Calculated properties

crystal; space group; case; method; remark; atomic volume [Å³ per atom]
HfSiC2; Cm; -; LDA; -; 12
FeMnNi3Pd3; Pmmm, orthorhombic; +0.8% uniaxial strain along [010]; r2SCAN; -; 13
WTaS4; P-6m2; -; rev-vdW-DF2; -; 19
rhombohedral cesium tribromogermanate; R3m, rhombohedral; -; LDA; doubtful; 31
Cl6K3Sb; Fm-3m, cubic; -; MACE-MPA-0 (machine-learned potential); -; 36
NaO6SrTa2; Cmmm, orthorhombic; -1% biaxial strain in the (001) plane; LDA; -; 12
In2SeS; P3m1; at 1.5 GPa; PET-OMAD-S+D3(BJ) (machine-learned potential); -; 25
ZnMn2Te4; Fd-3m; +0.75% biaxial strain in the (111) plane; PBE; -; 27